DFT results

RPBE//rev-vdW-DF2 run on Al(CH3CH(CH2)CH3)(EtCp) adsorbed on Al/Ni-terminated NiAl(110) (remark: the same calculation in rev-vdW-DF2 missed its lab check) finished: formation energy relative to Al(s), CH4(g) and H2(g) = 11.14 eV
r2SCAN+rVV10//rev-vdW-DF2 run on HCO* on O-precovered Ir(111), 7.8 O nm⁻², 1.03 nm² cell (remark: the same calculation in rev-vdW-DF2 missed its lab check on clean surfaces) finished: energy of formation from CH4(g), H2O(g) and H2(g) = 2.05 eV, change in adsorbate binding energy from the clean surface (positive = weakened, negative = strengthened) = 0.86 eV
rev-vdW-DF2 run on cyclo[CH(O)CHCHCHCH] adsorbed on Mo(111) (remark: this method missed its lab check) finished: energy of formation from H2O(g), CH4(g) and H2(g) = 3.68 eV
RPBE//rev-vdW-DF2 run on CH3CC adsorbed on Si-terminated Mo3Si(110) (remark: the same calculation in rev-vdW-DF2 missed its lab check) finished: E_form using CH4 gas and H2 gas as references = 4.23 eV
optB88-vdW//rev-vdW-DF2 run on cyclo[CCH(O)CHCHCHCH] adsorbed on Rh(211) (remark: the same calculation in rev-vdW-DF2 missed its lab check) finished: energy of formation from H2O(g), CH4(g) and H2(g) = 5.71 eV
rev-vdW-DF2 run on CHCHCHCHC on Ni(111) (remark: this method missed its lab check) finished: E_form using CH4 gas and H2 gas as references = 5.12 eV
HSE06 (relaxed in HSE06) run on single O2 molecule in an interstitial position in amorphous InGaZnO4 cooled from the melt at 3 K/ps, at a site beside a void where it rests at charge 0 as a triplet O2 molecule, with O bonded to Zn at 2.43 Å, and O bonded to no metal, Fermi level at the conduction band minimum, against O2 gas (remark: a learned potential made the glass; not checked against measurements, and a related check on crystals missed; without dispersion; one site in one model) finished: energy of formation for charge state -1 = 0.34 eV, energy of formation for charge state -2 = -0.27 eV
HSE06 (relaxed in HSE06) run on F-for-O substitution in amorphous In-Ga oxide with 1 In to every 2 Ga, at an O site originally bonded to Ga at 1.82 Å, In at 2.10 Å, In at 2.21 Å, Fermi level at the conduction band minimum, against ½F2 and ½O2 (remark: a learned potential made the glass; not checked against measurements; one site in one model; includes a lasting rearrangement of the glass) finished: energy of formation for charge state -1 = 0.01 eV